Computed values

compound  system  method  remark  result
bare Cu(111) slab  reaction [C4H11O3Si]* + Ru(tmm)(CO)3 → [C4H11O3Si]Ru(tmm)(CO)2* + CO (Ru(tmm)(CO)3 = tricarbonyl(trimethylenemethane)ruthenium) at a full inhibitor layer of butyltrihydroxysilane (bound by Si(nBu)(OH)3 → SiC4H11O3* + ½ H2; 5.4 per nm²), 1.48 nm² cell  r²SCAN+rVV10  not checked against measurements; from a constrained structure, not a true saddle; the reference layer relaxed to a lower form  transition-state energy relative to the separated reactants 6.06 eV; activation barrier relative to the adsorbed state 6.43 eV
amorphous HfO2 surface with an OH density of 6.7 nm⁻²  reaction O-[C2H6ClSi]* + HfCl4 → O-HfCl3* + [C2H6ClSi]Cl at a full inhibitor layer of dichlorodimethylsilane (bound by SiMe2Cl2 + H* → SiC2H6Cl* + HCl; 3.3 per nm²), 1.19 nm² cell, gas at 10 Pa  transition-state theory on ωB97M-V//r²SCAN+rVV10  not checked against measurements; from a constrained structure, not a true saddle; one patch of a glass that a learned potential made; with estimated vibrations  base-10 logarithm of the unimolecular rate constant from the adsorbed state in s⁻¹ at 250 °C -9.8
bare W(110) slab  dicarbonyl(methylcyclopentadienyl)(nitrosyl)molybdenum adsorbed on a full inhibitor layer of butanethiol (bound by BuSH → C4H9S* + ½ H2; 6.1 per nm²), less one molecule per cell,, 1.48 nm² cell  rev-vdW-DF2//r²SCAN+rVV10  not checked against measurements; it binds more strongly between the inhibitors; the reference layer relaxed to a lower form  energy of molecular adsorption, with negative values meaning bound -0.56 eV
amorphous Al2O3 with 7.2 OH per nm²  reaction C6H15Si* + H2 → C6H16Si + H* at a full inhibitor layer of butyl(dimethylamino)dimethylsilane (bound by SiMe2(nBu)(NMe2) + H* → SiC6H15* + C2H7N; 2.7 per nm²), 1.11 nm² cell, gas at 10 Pa  transition-state theory on HSE06-D3(BJ)//r²SCAN+rVV10  r2SCAN+rVV10 missed its lab check on layers' densities and losses; one patch of a glass that a learned potential made; the slab has a lower form; with estimated vibrations  base-10 logarithm of the unimolecular rate constant from the adsorbed state in s⁻¹ at 250 °C -10.0
bare Ru(10-10)  reaction [C6H5N]H* + MoO2Cl2 → [C6H5N]MoOCl2(OH)* at a full inhibitor layer of aniline (bound by aniline → C6H6N* + ½ H2; 3.3 per nm²), 0.92 nm² cell, gas at 10 Pa  transition-state theory on optB88-vdW//r²SCAN+rVV10  not checked against measurements; an unconfirmed saddle; its electronic state is in doubt; r2SCAN+rVV10's magnetism here may be an artefact; the product can fall back, so it assumes a further step that takes 1 s; with estimated vibrations  common logarithm of the net per-site reaction rate in s⁻¹ at 250 °C, competition from other reactions ignored -5.2; common logarithm of the net per-site reaction rate in s⁻¹ at 400 °C, competition from other reactions ignored -7.0; common logarithm of the net per-site reaction rate in s⁻¹ at 550 °C, competition from other reactions ignored -8.2
bare Mo(110) slab  reaction Mo(CO)6 → Mo(CO)5* + CO* at a full inhibitor layer of (dimethylamino)dimethyl(octyl)silane (bound by SiMe2(nOct)(NMe2) → SiC12H28N* + ½ H2; 2.6 per nm²), 1.54 nm² cell, gas at 10 Pa  transition-state theory on r²SCAN+rVV10  not checked against measurements; from a constrained structure, not a true saddle; other bonds change too; the inhibitors move aside, over an unknown barrier; the top may be a constrained point on the way into the layer; with estimated vibrations  log10 of the pre-exponential factor for the reaction from the adsorbed state in s⁻¹ at 250 °C 9.4; base-10 logarithm of the unimolecular rate constant from the adsorbed state in s⁻¹ at 250 °C -19.2
methylated amorphous SiO2 with 2.8 Si-CH3/nm² and 1.4 OH/nm² (model of SiOCH)  tricarbonyl(trimethylenemethane)ruthenium adsorbed on a full inhibitor layer of (tert-butyl)(dimethylamino)dimethylsilane (bound by SiMe2(tBu)(NMe2) + H* → SiC6H15* + C2H7N; 0.7 per nm²), 1.45 nm² cell, gas at 10 Pa  transition-state theory on rev-vdW-DF2//r²SCAN+rVV10  not checked against measurements; one patch of a glass that a learned potential made; the slab may have a lower form; with estimated vibrations  log10 of the equilibrium fractional coverage by the intact molecule at 250 °C, ignoring reactions -9.5
bare WC(0001) with W termination  reaction Hf(NMe2)4 → C8H23HfN4* + H* (by C-H scission; Hf(NMe2)4 = tetrakis(dimethylamido)hafnium) at a full inhibitor layer of aniline (bound by aniline → C6H6N* + ½ H2; 3.4 per nm²), less one molecule per cell,, 0.88 nm² cell, gas at 10 Pa  transition-state theory on rev-vdW-DF2//r²SCAN+rVV10  not checked against measurements; assumes that the H is carried off; crowded by its periodic images; the layer has a lower form; with estimated vibrations  common logarithm of the net per-site reaction rate in s⁻¹ at 150 °C, competition from other reactions ignored 1.4; common logarithm of the net per-site reaction rate in s⁻¹ at 250 °C, competition from other reactions ignored -0.2; common logarithm of the net per-site reaction rate in s⁻¹ at 350 °C, competition from other reactions ignored -1.3
clean TiN (100) facet  reaction [C6H6N]* + Ru(acac)2(CO)2 → [C6H6N]Ru(acac)2(CO)* + CO (Ru(acac)2(CO)2 = bis(acetylacetonato)dicarbonylruthenium) at a full inhibitor layer of aniline (bound by aniline → C6H6N* + ½ H2; 4.5 per nm²), less one molecule per cell,, 1.78 nm² cell  optB88-vdW//r²SCAN+rVV10  not checked against measurements  transition-state energy relative to the separated reactants 1.67 eV; activation barrier relative to the adsorbed state 2.72 eV; reaction energy from the separated reactants to the adsorbed products 1.08 eV; reaction energy from the separated reactants to the separated products 1.20 eV
native oxide of molybdenum, modeled as amorphous MoO3 with 4.1 OH per nm²  tetrakis(dimethylamido)hafnium adsorbed on a full inhibitor layer of pyridine (bound by pyridine → C5H4N* + H*; 2.0 per nm²), 1.46 nm² cell  transition-state theory on rev-vdW-DF2//r²SCAN+rVV10  not checked against measurements; one patch of a glass that a learned potential made; with estimated vibrations  E_a(molecular desorption, 250 °C) in the Arrhenius rate law 0.81 eV; log10 of the molecular desorption rate constant in s⁻¹ at 150 °C 9.5; log10 of the molecular desorption rate constant in s⁻¹ at 250 °C 11.3; log10 of the molecular desorption rate constant in s⁻¹ at 350 °C 12.6
wurtzite CoO(0001) with 5.7 bridging OH per nm² (a model of native cobalt oxide)  reaction O-H* + MoO2Cl2 → O-MoO2Cl* + HCl at a full inhibitor layer of acetylacetone (enol) (bound by Hacac + OH* → C5H7O2* + H2O; 2.8 per nm²), 1.40 nm² cell  optB88-vdW//r²SCAN+rVV10  not checked against measurements; from a constrained structure, not a true saddle; the top may be a constrained point on the way into the layer; the true top may be higher; this method nearly closes the oxide's gap  transition-state energy relative to the separated reactants -0.82 eV; activation barrier relative to the adsorbed state 1.72 eV; shift of the transition-state energy by the inhibitor, inhibited less uninhibited surface, each at its best site 0.61 eV
hydroxylated monoclinic ZrO2(-111), with 4.5 bridging OH per nm², carrying the product of Ru(C6H6)(chd) → Ru(C6H6)* + chd  H2 adsorbed, 1.33 nm² cell  r²SCAN+rVV10  -  supercell dipole moment change due to adsorption, positive when the positive end points to the vacuum 0.04 e Å; zero-point vibrational energy correction to E_ads 0.10 eV; harmonic ΔS of adsorption at 250 °C and 1 bar -96 J/(mol K)
4H-SiC(0001):H (one Si–H bond per topmost Si)  (cyclopentadienyl)tris(dimethylamido)hafnium adsorbed, 0.98 nm² cell  transition-state theory on optB88-vdW//r²SCAN+rVV10  not checked against measurements; on the hexagonally stacked one of this polytype's two terraces  log10 of the molecular desorption rate constant in s⁻¹ at 150 °C 10.0; log10 of the molecular desorption rate constant in s⁻¹ at 250 °C 11.6; log10 of the molecular desorption rate constant in s⁻¹ at 350 °C 12.7
bare Co(0001) slab  reaction [C4H9O3P]H* + MoCl5 → [C4H9O3P]MoCl4* + HCl at a full inhibitor layer of butylphosphonic acid (bound by BuPO3H2 → PC4H10O3* + ½ H2; 5.4 per nm²), less one molecule per cell,, 1.47 nm² cell, gas at 10 Pa  transition-state theory on r²SCAN+rVV10  not checked against measurements; an upper limit; each molecule is taken to wait as the bound ion; from a constrained structure, not a true saddle; its electronic state is in doubt; the top may be a constrained point on the way into the layer; with estimated vibrations  common logarithm of the rate coefficient for the reverse process (per second) at 400 °C 7.0
Si(100)-(2×1), with one H on each dimer atom, carrying the product of Si-H* + Ru(C6H6)(chd) → Si-Ru(C6H6)(chd·H)*  H2 adsorbed, 1.18 nm² cell  transition-state theory on optB88-vdW//r²SCAN+rVV10  not checked against measurements  E_a(molecular desorption, 250 °C) in the Arrhenius rate law 0.02 eV; log10 of the molecular desorption rate constant in s⁻¹ at 150 °C 12.1; log10 of the molecular desorption rate constant in s⁻¹ at 250 °C 12.2; log10 of the molecular desorption rate constant in s⁻¹ at 350 °C 12.2; log10 of the molecular desorption rate constant in s⁻¹ at 450 °C 12.2
amorphous WO3 with 4.1 OH per nm² (a model of tungsten's native oxide)  reaction O-H* + MoO2Cl2 → O-MoO2Cl* + HCl at a full inhibitor layer of trimethoxy(propyl)silane (bound by Si(nPr)(OMe)3 + H* → SiC5H13O2* + CH4O; 2.0 per nm²), 1.46 nm² cell, gas at 10 Pa  transition-state theory on ωB97M-V//r²SCAN+rVV10  not checked against measurements; a product has no bond to the surface, and might desorb; a surface atom is drawn up, over an unknown barrier; from a constrained structure, not a true saddle; one patch of a glass that a learned potential made; the separated products may be too high; with estimated vibrations  common logarithm of the net per-site reaction rate in s⁻¹ at 250 °C, competition from other reactions ignored -4.0; common logarithm of the net per-site reaction rate in s⁻¹ at 400 °C, competition from other reactions ignored -3.3; common logarithm of the net per-site reaction rate in s⁻¹ at 550 °C, competition from other reactions ignored -2.8